DFT results

* CaO in P63/mmc, (0001) surface, 9.5 Å film: HISS calculated band gap 4.89 eV; vs experiment: bulk CaO (Fm-3m): band gap = 7.0 eV